Computed values

With r²SCAN+rVV10, we obtain for Al₂BN₃ (space group Amm2) (remark: doubtful: the cell and its end members may not have kept one structure) a mixing enthalpy with respect to P6̄m2 BN and P6̄m2 AlN of 120.1 meV atom⁻¹.